Simulation summary

Crystal; Symmetry; Method; Mixing enthalpy with respect to Pnma HgO and Pnma CdO [meV per atom]
Cd3Hg5O8; P1, triclinic; rev-vdW-DF2; 7.081